Crystal  Theory  Result
AlAs/In₀.₅₆₂₅Al₀.₀₆₂₅Ga₀.₃₇₅P heterojunction, coherently strained to (001)-oriented GaAs  HSE06 + spin-orbit coupling  CBO (In₀.₅₆₂₅Al₀.₀₆₂₅Ga₀.₃₇₅P relative to AlAs) -0.00124 eV; VBO (AlAs relative to In₀.₅₆₂₅Al₀.₀₆₂₅Ga₀.₃₇₅P) -0.0583 eV; calculated energy gap of AlAs 1.97 eV; calculated energy gap of In₀.₅₆₂₅Al₀.₀₆₂₅Ga₀.₃₇₅P 1.91 eV
Cd₀.₅₆₂₅Zn₀.₄₃₇₅Se/Cd₀.₆₈₇₅Mg₀.₃₁₂₅S₀.₁₂₅Se₀.₈₇₅ heterojunction, coherently strained to (001)-oriented Zn₀.₅Cd₀.₅Se  HSE06 + spin-orbit coupling  CBO (Cd0.6875Mg0.3125S0.125Se0.875 relative to Cd0.5625Zn0.4375Se) 0.0871 eV; VBO (Cd0.5625Zn0.4375Se relative to Cd0.6875Mg0.3125S0.125Se0.875) 0.212 eV; calculated energy gap of Cd0.5625Zn0.4375Se 1.68 eV; calculated energy gap of Cd₀.₆₈₇₅Mg₀.₃₁₂₅S₀.₁₂₅Se₀.₈₇₅ 1.98 eV
In0.75Ga0.25As0.9375Sb0.0625/GaAs0.8125Sb0.1875 on InP(001)  HSE06 + spin-orbit coupling  CBO (GaAs₀.₈₁₂₅Sb₀.₁₈₇₅ relative to In₀.₇₅Ga₀.₂₅As₀.₉₃₇₅Sb₀.₀₆₂₅) 0.350 eV; VBO (In₀.₇₅Ga₀.₂₅As₀.₉₃₇₅Sb₀.₀₆₂₅ relative to GaAs₀.₈₁₂₅Sb₀.₁₈₇₅) -0.101 eV; calculated energy gap of In₀.₇₅Ga₀.₂₅As₀.₉₃₇₅Sb₀.₀₆₂₅ 0.342 eV; calculated energy gap of GaAs₀.₈₁₂₅Sb₀.₁₈₇₅ 0.590 eV
In0.3125Al0.375Ga0.3125As/In0.125Ga0.875As0.25P0.75 on In0.125Al0.875As(001)  HSE06 + spin-orbit coupling  CBO (In₀.₁₂₅Ga₀.₈₇₅As₀.₂₅P₀.₇₅ relative to In₀.₃₁₂₅Al₀.₃₇₅Ga₀.₃₁₂₅As) 0.166 eV; VBO (In₀.₃₁₂₅Al₀.₃₇₅Ga₀.₃₁₂₅As relative to In₀.₁₂₅Ga₀.₈₇₅As₀.₂₅P₀.₇₅) 0.0250 eV; calculated energy gap of In₀.₃₁₂₅Al₀.₃₇₅Ga₀.₃₁₂₅As 1.41 eV; calculated energy gap of In₀.₁₂₅Ga₀.₈₇₅As₀.₂₅P₀.₇₅ 1.61 eV